## wurtzite GaN with Li on 8.33% of the cation sites and Ti on 16.7% of the cation sites, stress-free, one quasi-random Ga36Ti8Li4N48 cell, uniform polarization reversal through the layered hexagonal structure
r²SCAN+rVV10 results
remark: this method missed its lab check; real films switch at far lower fields
intrinsic Ec from the steepest slope of the path (forward): 26.2 MV/cm
ideal coercive field from the steepest point of the switching energy profile, backward: 27.8 MV/cm

## lanthanum-doped ZrO₂ in the polar Pca2_1 phase, La on 6.25% of cation sites with compensating V_O on 1.56% of O sites, uniform cation-plane-crossing switching path through Pbcm (oxygen crosses), (111) film, ε_biax = -2%, one quasirandom Zr₃₀La₂O₆₃ cell
DFT-r2SCAN results
remark: the same calculation in r2SCAN+rVV10 missed its lab check; real films switch at far lower fields
intrinsic Ec from the steepest slope of the path (forward): 13.6 MV/cm
ideal coercive field from the steepest point of the switching energy profile, backward: 13.5 MV/cm

## wurtzite AlN co-doped with Ca (16.7% of cation sites) and Hf (16.7% of cation sites), 0% biaxially strained (0001) film, disorder represented by a single Al₃₂Ca₈Hf₈N₄₈ SQS, concerted polarization flip through the flat-layered hexagonal structure
DFT (LDA) results
remark: the same calculation in r2SCAN+rVV10 missed its lab check; real films switch at far lower fields
intrinsic Ec from the steepest slope of the path (forward): 25.2 MV/cm
ideal coercive field from the steepest point of the switching energy profile, backward: 25.5 MV/cm

## polar orthorhombic (Pca21) Hf0.5Zr0.5O2 with Er on 6.25% of the cation sites and compensating vacancies on 1.56% of the O sites, (111) film at -2% biaxial strain, one quasi-random Hf15Zr15Er2O63 cell, uniform polarization reversal with oxygen crossing the cation planes, through Pbcm
DFT-r2SCAN results
remark: the same calculation in r2SCAN+rVV10 missed its lab check; real films switch at far lower fields
intrinsic Ec from the steepest slope of the path (forward): 16.7 MV/cm
ideal coercive field from the steepest point of the switching energy profile, backward: 15.6 MV/cm

## wurtzite Al0.67Sc0.33N with Zn on 8.33% of the cation sites and Hf on 8.33% of the cation sites, stress-free, one quasi-random Al24Sc16Hf4Zn4N48 cell, uniform polarization reversal through the layered hexagonal structure
DFT (LDA) results
remark: the same calculation in r2SCAN+rVV10 missed its lab check; real films switch at far lower fields
intrinsic Ec from the steepest slope of the path (forward): 3.3 MV/cm
ideal coercive field from the steepest point of the switching energy profile, backward: 1.9 MV/cm

## GaN (wurtzite), In content 8.33% of cation sites, +1% biaxially strained (0001) film, disorder represented by a single Ga₄₄In₄N₄₈ SQS, concerted polarization flip through the flat-layered hexagonal structure
DFT-PBEsol results
remark: the same calculation in r2SCAN+rVV10 missed its lab check; real films switch at far lower fields
intrinsic Ec from the steepest slope of the path (forward): 39.8 MV/cm
ideal coercive field from the steepest point of the switching energy profile, backward: 39.8 MV/cm

## orthorhombic (oIII, Pca2_1) ZrO₂ with 1.56% of its oxygen sites left vacant without charge compensation, (111) film, -2% biaxial strain, Zr₃₂O₆₃ supercell, uniform switching with polar and spacer layers exchanging roles
r²SCAN+rVV10 results
remark: this method missed its lab check; real films switch at far lower fields
intrinsic Ec from the steepest slope of the path (forward): 8.4 MV/cm
ideal coercive field from the steepest point of the switching energy profile, backward: 7.2 MV/cm

## polar orthorhombic (Pca21) HfO₂ with N on 3.12% of the anion sites and compensating vacancies on 1.56% of the O sites, (111) film, biaxial strain of 0%, Hf₃₂O₆₁N₂ cell, uniform switching in which the structure passes through the tetragonal phase
DFT-PBEsol results
remark: the same calculation in r2SCAN+rVV10 missed its lab check; real films switch at far lower fields
intrinsic Ec from the steepest slope of the path (forward): 17.0 MV/cm
ideal coercive field from the steepest point of the switching energy profile, backward: 13.3 MV/cm

## wurtzite AlN co-doped with Mg (16.7% of cation sites) and Zr (16.7% of cation sites), -2% biaxially strained (0001) film, disorder represented by a single Al₃₂Mg₈Zr₈N₄₈ SQS, concerted polarization flip through the flat-layered hexagonal structure
DFT (LDA) results
remark: the same calculation in r2SCAN+rVV10 missed its lab check; real films switch at far lower fields
intrinsic Ec from the steepest slope of the path (forward): 30.7 MV/cm
ideal coercive field from the steepest point of the switching energy profile, backward: 29.9 MV/cm

## polar orthorhombic (Pca21) Hf₀.₅Zr₀.₅O₂ with Ge on 3.12% of the cation sites and Ce on 3.12% of the cation sites, zero stress, single Hf₁₅Zr₁₅GeCeO₆₄ SQS, homogeneous polarization switching via Pbcm, O ions crossing the cation planes
DFT (LDA) results
remark: the same calculation in r2SCAN+rVV10 missed its lab check; real films switch at far lower fields
intrinsic Ec from the steepest slope of the path (forward): 15.4 MV/cm
ideal coercive field from the steepest point of the switching energy profile, backward: 16.1 MV/cm

## o-Hf₀.₅Zr₀.₅O₂ (Pca2₁, polar), uniform cation-plane-crossing switching path through Pbcm (oxygen crosses), (011) film, ε_biax = +2%, one quasirandom Hf₁₆Zr₁₆O₆₄ cell
DFT (LDA) results
remark: the same calculation in r2SCAN+rVV10 missed its lab check; real films switch at far lower fields
intrinsic Ec from the steepest slope of the path (forward): 15.6 MV/cm
ideal coercive field from the steepest point of the switching energy profile, backward: 15.9 MV/cm

## polar orthorhombic (Pca21) Hf₀.₅Zr₀.₅O₂ with Ga on 3.12% of the cation sites and P on 3.12% of the cation sites, unstressed, one Hf₁₅Zr₁₅GaPO₆₄ SQS, uniform polarization inversion, polar → tetragonal → reversed polar
DFT (LDA) results
remark: the same calculation in r2SCAN+rVV10 missed its lab check; the tetragonal structure is distorted; real films switch at far lower fields
intrinsic Ec from the steepest slope of the path (forward): 15.9 MV/cm
ideal coercive field from the steepest point of the switching energy profile, backward: 41.3 MV/cm

## wurtzite GaN co-doped with Mg (6.25% of cation sites) and Mo (2.08% of cation sites), zero stress, single Ga₄₄Mg₃MoN₄₈ SQS, homogeneous polarization switching via the nonpolar h-BN-like phase
DFT-r2SCAN results
remark: the same calculation in r2SCAN+rVV10 missed its lab check; real films switch at far lower fields
intrinsic Ec from the steepest slope of the path (forward): 35.6 MV/cm
ideal coercive field from the steepest point of the switching energy profile, backward: 36.4 MV/cm

## wurtzite GaN co-doped with Ca (33.3% of cation sites) and Nb (16.7% of cation sites), zero stress, single Ga₂₄Ca₁₆Nb₈N₄₈ SQS, homogeneous polarization switching via the nonpolar h-BN-like phase
DFT-r2SCAN results
remark: the same calculation in r2SCAN+rVV10 missed its lab check; real films switch at far lower fields
intrinsic Ec from the steepest slope of the path (forward): 15.7 MV/cm
ideal coercive field from the steepest point of the switching energy profile, backward: 18.3 MV/cm

## Pca21 Al:ZrO₂ (6.25% Al on the cation sublattice, 1.56% compensating V_O on the O sublattice, dopants filling adjacent (001) cation planes in sequence), homogeneous switching, Pca2_1 → Pbcm → Pca2_1 with O crossing the cation planes, stress-free Zr₃₀Al₂O₆₃ cell
DFT (LDA) results
remark: the same calculation in r2SCAN+rVV10 missed its lab check; real films switch at far lower fields
intrinsic Ec from the steepest slope of the path (forward): 11.4 MV/cm
ideal coercive field from the steepest point of the switching energy profile, backward: 11.4 MV/cm

## polar orthorhombic (Pca21) HfO2 with In on 6.25% of the cation sites and compensating vacancies on 1.56% of the O sites, (111) film at -2% biaxial strain, one quasi-random Hf30In2O63 cell, uniform polarization reversal with oxygen crossing the cation planes, through Pbcm
r²SCAN+rVV10 results
remark: this method missed its lab check; real films switch at far lower fields
intrinsic Ec from the steepest slope of the path (forward): 21.5 MV/cm
ideal coercive field from the steepest point of the switching energy profile, backward: 18.6 MV/cm